Within DFT (LDA), wurtzite-structure ZnO with 16.7% of its cation sites occupied by Mg (stress-free, one quasi-random Zn40Mg8O48 cell, single domain) (remark: the same calculation in r2SCAN+rVV10 missed its lab check) is found to have a piezoelectric constant d33 of 12.8 pm/V, a piezoelectric constant d31 of -6.3 pm/V, a piezoelectric constant d15 of -13.1 pm/V and a piezoelectric constant d33,f of a clamped film (along c) of 6.13 pm/V. CH2FCH2 → CH2F + CH2 (gas phase) (parent molecule: 2-fluoroethyl radical) was studied in ωB97M-V//ωB97X-D3(BJ) (remark: not checked against measurements), where its bond dissociation energy at 0 K equals 4.30 eV. the gas-phase reaction CuCp(PH3) → CuCp + PH3 was studied in PBE0-D3(BJ), where its Cu-P distance to the leaving ligand in the reactant equals 2.096 Å, its total Wiberg-Mayer bond order to the leaving ligand equals 0.61, its relaxed force constant of the bond that breaks equals 190 N/m, its Bader charge on the leaving ligand in the reactant equals 0.15 e and its electronic dissociation energy to unrelaxed fragments equals 192 kJ/mol. A Si atom (in C8H21N2Si; bonded to H and 2 N, and to Co of the surface) of reacted SiH2(NHtBu)2 (split into C8H21N2Si (on Co and Si) and H (on Co and Si)) on clean CoSi2(111) surface with Si–Co–Si trilayer termination (coverage 0.91 per nm²) was studied in PBEsol ΔSCF on r²SCAN+rVV10 geometries (remark: not checked against measurements; other products may be lower), where its core-level Si 2p3/2 binding-energy shift (relative to Si bonded to 2 H and 2 N in gaseous SiH2(NHtBu)2, after adding the adsorbate-free surface's work function) equals -0.67 eV. Within hybrid DFT (HSE06), carbon substituting for oxygen together with added fluorine near the amorphous Al2O3/amorphous InGaZnO4 interface (6.3 Å into the amorphous InGaZnO4 from interface 2) (remark: one site in one model; includes a wider rearrangement of the stack; an unsure charge correction; not checked against measurements) is found to have a passivation reaction energy (negative if exothermic) exchanging atoms with F2 molecules (Fermi level at mid-gap of amorphous InGaZnO4) of -4.48 eV and a passivation reaction energy (negative if exothermic) from HF, releasing 1/2 H2 (Fermi level at mid-gap of amorphous InGaZnO4) of -1.58 eV. Within r²SCAN+rVV10//rev-vdW-DF2, the reaction CH2CC* → CH2C* + C* on Mo/N-terminated β-Mo2N(001) (remark: the same calculation in rev-vdW-DF2 missed its lab check; the program warned about an electronic state) is found to have an activation barrier from the adsorbed reactant of 1.85 eV. wurtzite AlN with Mg on 6.25% of the cation sites and Mo on 2.08% of the cation sites (stress-free, one quasi-random Al44Mg3MoN48 cell) was studied in r²SCAN+rVV10, where its static permittivity perpendicular to c (at fixed strain) equals 8.24 and its static permittivity along c (at fixed strain) equals 10.16. Within RPBE, Pb at the fcc Au Σ9 (221)[1-10] symmetric tilt GB (one solute atom per 0.77 nm²) (remark: the same calculation in r2SCAN missed its lab check) is found to have a segregation energy from a substitutional site in bulk Au (negative if bound) (most stable site) of -0.45 eV. Within rev-vdW-DF2, the band of the rock of NH2 bonded to Si (3 modes per cell) at the reacting site before the step N-H* + Hf(OMe)4 → N-Hf(OMe)3* + MeOH on β-Si3N4(0001) covered with NH2 (6.0 nm⁻²) and NH (6.0 nm⁻²) (1.5 nm² cell) (remark: not checked against measurements; less sure, as it couples to atoms that were held) is found to have an infrared intensity (per cell, field normal to the surface) of 5.5 km/mol. Within CCSD(T)//ωB97X-D3(BJ), the gas-phase DEA pathway from NiPr to the fragment anion CH3⁻ and its neutral counterpart CH3CHN (parent molecule: isopropylnitrene) (remark: not checked against measurements) is found to have a thermochemical threshold energy at 0 K of 0.77 eV. Within r²SCAN + spin-orbit coupling, LuAl [Pbcm] (r2SCAN structure, axes c < a < b) is found to have a mean Fermi velocity of 2.94 ×10⁵ m/s. P on C's site next to P on Si's site in 4H-SiC [P63mc] (4H polytype, charge 0, on the C site with 4 Si at 1.88 to 1.90 Å and the Si site with 4 C at 1.88 to 1.89 Å, atom: P with 3 Si at 2.14 to 2.15 Å and 1 P at 2.40 Å, part of the defect) was studied in PBEsol ΔSCF on r²SCAN geometries (remark: such values missed their lab check, which had only other elements), where its core-level P 2p binding-energy shift (relative to P on Si's site at charge +1) equals -3.82 eV. The reaction EtSH → C2H5S* + H* (by C-H scission; EtSH = ethanethiol) on bare W(110) slab (1.13 nm² cell) was studied in RPBE//r²SCAN+rVV10 (remark: not checked against measurements), where its reaction energy (from the separated reactants to the adsorbed products) equals -0.81 eV. An O atom (neighbours Ga at 1.83 Å (which has 4 O), Ga at 1.84 Å (4 O), Zn at 2.03 Å (4 O)) in InGaZnO4 in a low-density amorphous state at 4.75 g/cm³ (defect-free, quenched sample 2) was studied in HSE06 ΔSCF on r²SCAN geometries (remark: not checked against measurements; a learned potential made the glass), where its core-level O 1s binding-energy shift (relative to its element's mean in the defect-free film) equals 0.63 eV. Within DFT-PBEsol, a vacancy on the aluminum sublattice next to a calcium dopant on an aluminum site in wurtzite AlN (in the lowest form on its migration path) (remark: the pair may not be bound; not checked against measurements) is found to have a lowest principal value of the elastic dipole (positive if it expands the crystal) (charge -4, Fermi level at the valence band top) of -9.8 eV, a middle principal value of the elastic dipole (positive if it expands the crystal) (charge -4, Fermi level at the valence band top) of 41.1 eV and a highest principal value of the elastic dipole (positive if it expands the crystal) (charge -4, Fermi level at the valence band top) of 41.8 eV. Within r²SCAN-D4//ωB97X-D3(BJ), the gas-phase dissociative electron attachment e⁻ + Si(OMe)3(O2CH) → Si(OMe)2(O2CH) + OCH3⁻ (remark: not checked against measurements) is found to have a thermochemical threshold energy at 0 K of 3.31 eV.